Calculated properties

When ordered In₀.₅Al₀.₅As (P3̄m1, trigonal) is calculated with DFT-r2SCAN (remark: doubtful), the lowest optical phonon frequency at Γ (imaginary shown as negative) is 82.80 cm^-1. When lithium metatantalate (LiTaO₃) (Cmcm, orthorhombic) is calculated with PET-OMAD-S (machine-learned potential), the lowest optical phonon frequency at Γ (imaginary shown as negative) is 81.46 cm^-1. When gadolinium(III) oxide (Gd₂O₃) (P3̄m1, trigonal) (same cell size and shape as La₂O₃) is calculated with MACE-MPA-0+D3(BJ) (machine-learned potential), the lowest optical phonon frequency at Γ (imaginary shown as negative) is 34.25 cm^-1. We ran PET-MAD-S 1.6 (machine-learned potential) on InAlNSb (P3m1) and found that its lowest optical phonon frequency at Γ (imaginary shown as negative) is 74.99 cm^-1. When hcp iridium (P6₃/mmc, hexagonal) is calculated with GFN1-xTB (tight binding), the lowest optical phonon frequency at Γ (imaginary shown as negative) is 64.97 cm^-1. We ran PET-OMat-S (machine-learned potential) on LiZr₂S₄ (C2/m, monoclinic) and found that its lowest optical phonon frequency at Γ (imaginary shown as negative) is 106.8 cm^-1. We ran DFT-PBE on theta-Al2O3 (C2/m) (+2.25% shear strain between [001] and [010]) and found that its lowest optical phonon frequency at Γ (imaginary shown as negative) is 187.3 cm^-1. We ran MACE-MPA-0+D3(BJ) (machine-learned potential) on NBT (NaBiTi₂O₆) (P4mm, tetragonal) (remark: doubtful: it relaxed to a cell whose proportions differ from the given one's by over 8%) and found that its lowest optical phonon frequency at Γ (imaginary shown as negative) is 63.20 cm^-1. We ran PET-OMat-S (machine-learned potential) on ordered In₀.₅Ga₀.₅N (R3̄m, rhombohedral) and found that its lowest optical phonon frequency at Γ (imaginary shown as negative) is 117.9 cm^-1. We ran PET-MAD-S 1.6 (machine-learned potential) on PbZnSe2 (I4/mcm) and found that its lowest optical phonon frequency at Γ (imaginary shown as negative) is -50.18 cm^-1. When ordered In₀.₅Ga₀.₅P (P3m1, trigonal) is calculated with GFN1-xTB (tight binding), the lowest optical phonon frequency at Γ (imaginary shown as negative) is 54.41 cm^-1. When ordered K₀.₅Na₀.₅H₂N (Pm, monoclinic) is calculated with PET-OMat-S (machine-learned potential), the lowest optical phonon frequency at Γ (imaginary shown as negative) is -231.6 cm^-1. We ran DFT-PBEsol on HgZnSe2 (P3m1) and found that its lowest optical phonon frequency at Γ (imaginary shown as negative) is 30.17 cm^-1. We ran PET-OMat-S (machine-learned potential) on In₂GaAsSb₂ (P3m1, trigonal) and found that its lowest optical phonon frequency at Γ (imaginary shown as negative) is 32.62 cm^-1. We ran GFN1-xTB (tight binding) on LiAg₇ (Fm3̄m, cubic) and found that its lowest optical phonon frequency at Γ (imaginary shown as negative) is 59.74 cm^-1. We ran PET-OMat-S (machine-learned potential) on CrFeCo₂P₂ (P6̄2m, hexagonal) and found that its lowest optical phonon frequency at Γ (imaginary shown as negative) is 128.0 cm^-1. We ran GFN1-xTB (tight binding) on zinc blende indium monophosphide (uniaxial strain ∥ [110]: -2.25%) and found that its lowest optical phonon frequency at Γ (imaginary shown as negative) is 334.8 cm^-1. When wurtzite SiGe (P63mc) (-1.6% biaxial strain in the (0001) plane) is calculated with DFT-PBE, the lowest optical phonon frequency at Γ (imaginary shown as negative) is 70.38 cm^-1. When FeNiSi₄ (R3̄m, rhombohedral) is calculated with PET-OMat-S (machine-learned potential), the lowest optical phonon frequency at Γ (imaginary shown as negative) is 93.73 cm^-1. We ran PET-OMat-S (machine-learned potential) on CoPdB (Ima2, orthorhombic) and found that its lowest optical phonon frequency at Γ (imaginary shown as negative) is -111.3 cm^-1. We ran optB88-vdW on PbSnC₂ (P4̄m2, tetragonal) and found that its lowest optical phonon frequency at Γ (imaginary shown as negative) is 103.6 cm^-1. When Mg₂TiGeO₆ (R3, rhombohedral) is calculated with MACE-MPA-0 (machine-learned potential), the lowest optical phonon frequency at Γ (imaginary shown as negative) is 178.7 cm^-1. We ran SevenNet-0 (machine-learned potential) on chalcopyrite CuGaSe2 (I-42d) (at 4 GPa) and found that its lowest optical phonon frequency at Γ (imaginary shown as negative) is 39.85 cm^-1. When LiLu₂ZnIn₂ (P6̄m2, hexagonal) is calculated with PET-OMat-S (machine-learned potential), the lowest optical phonon frequency at Γ (imaginary shown as negative) is -34.36 cm^-1. When GeBiSbS₄ (I4̄m2, tetragonal) is calculated with PET-OMat-S (machine-learned potential), the lowest optical phonon frequency at Γ (imaginary shown as negative) is -190.3 cm^-1. When wurtzite zinc monoxide (uniaxial strain ∥ [11̄00]: -1.6%) is calculated with r²SCAN+D3(BJ)-ATM, the lowest optical phonon frequency at Γ (imaginary shown as negative) is 88.65 cm^-1. We ran DFT-PBEsol on Cs4Br3Cl (Im-3m) and found that its lowest optical phonon frequency at Γ (imaginary shown as negative) is 19.74 cm^-1, its average ε_∞ is 3.134, its n_∞ (orientational average) is 1.770 and its double refraction (n_e − n_o) is 0.000. When Cd4HgS5 (I-4) is calculated with Stillinger-Weber (force field), the lowest optical phonon frequency at Γ (imaginary shown as negative) is 100.7 cm^-1. When ordered Cd₀.₈Mg₀.₂Se₀.₄Te₀.₆ (Imm2, orthorhombic) is calculated with PET-OMAD-S (machine-learned potential), the lowest optical phonon frequency at Γ (imaginary shown as negative) is 28.05 cm^-1. We ran PET-MAD-S 1.6+D3(BJ) (machine-learned potential) on Hf₂SnO₆ (P3̄m1, trigonal) (10 GPa) and found that its lowest optical phonon frequency at Γ (imaginary shown as negative) is 93.61 cm^-1. When ordered Sc₀.₅In₀.₅N (R3̄m, rhombohedral) (biaxial ε_∥ = +2%, (101̄0) plane) is calculated with DFT-PBEsol, the lowest optical phonon frequency at Γ (imaginary shown as negative) is 110.2 cm^-1. We ran DFT-PBEsol on ordered Ga₀.₂₅In₀.₇₅Sb (Amm2, orthorhombic) and found that its lowest optical phonon frequency at Γ (imaginary shown as negative) is 31.27 cm^-1.